formula	case	functional	remark	energy change of reaction from isolated reactants to adsorbed products [eV]
Si(100)-2×1:H, with a single H on every dimer atom	reaction Si-H* + Ru(PhEt)(Et-chd) → Si-Ru(Et-chd)(PhEt·H)* (Ru(PhEt)(Et-chd) = (1-ethyl-1,4-cyclohexadiene)(ethylbenzene)ruthenium), 1.18 nm² cell	rev-vdW-DF2//r2SCAN+rVV10	not checked against measurements; the path runs on past a lower product	0.16